DFT results

crystal	symmetry	functional	result
CaNi5Sn3 intermetallic	Cmcm, #63	r2SCAN	nearest neighbours (Ni–Sn) 2.46 Å; nearest neighbours (Ni–Ni) 2.47 Å; nearest neighbours (Ca–Ni) 3.12 Å
La4IrPSe2	P2/m, #10	r2SCAN+rVV10	nearest neighbours (La–Ir) 2.81 Å; nearest neighbours (La–P) 2.94 Å; nearest neighbours (La–Se) 3.07 Å
SrAu4Ga2Al intermetallic	R-3m, #166	r2SCAN	nearest neighbours (Au–Ga) 2.57 Å; nearest neighbours (Au–Al) 2.62 Å; nearest neighbours (Sr–Au) 3.32 Å
barium bismuth oxide Ba11Bi9O30	P-1, #2	r2SCAN	nearest neighbours (Bi–O) 2.04 Å; nearest neighbours (Ba–O) 2.49 Å
strontium manganese scandium oxide Sr2MnScO6	Fm-3m, #225	r2SCAN+U	nearest neighbours (Mn–O) 1.88 Å; nearest neighbours (Sc–O) 2.06 Å; nearest neighbours (Sr–O) 2.79 Å
κ-Hf9Re4B	-	r2SCAN	nearest neighbours (Hf–B) 2.55 Å; nearest neighbours (Re–Re) 2.67 Å; nearest neighbours (Hf–Re) 2.83 Å
CdAl2TeO6	C2/c, #15	r2SCAN	nearest neighbours (Al–O) 1.74 Å; nearest neighbours (Te–O) 1.96 Å; nearest neighbours (Cd–O) 2.20 Å
Sr2LaAg2	P4/mbm	r2SCAN	nearest neighbours (Ag–Ag) 2.90 Å; nearest neighbours (La–Ag) 3.29 Å; nearest neighbours (Sr–Ag) 3.43 Å
MgAl(HPO4)(PO4)·2H2O	P2_1, #4	r2SCAN	nearest neighbours (H–O) 0.97 Å; nearest neighbours (P–O) 1.49 Å; nearest neighbours (Al–O) 1.73 Å; nearest neighbours (Mg–O) 1.99 Å
thallium barium actinium oxide TlBa2AcO5	Cmc2_1, #36	r2SCAN	nearest neighbours (Tl–O) 2.13 Å; nearest neighbours (Ac–O) 2.47 Å; nearest neighbours (Ba–O) 2.60 Å
Sc2TiCu	P4/mmm	r2SCAN	nearest neighbours (Sc–Cu) 2.81 Å; nearest neighbours (Sc–Ti) 3.09 Å
NiRhCu2 intermetallic	P4mm, #99	r2SCAN	nearest neighbours (Ni–Cu) 2.49 Å; nearest neighbours (Cu–Cu) 2.50 Å; nearest neighbours (Ni–Rh) 2.53 Å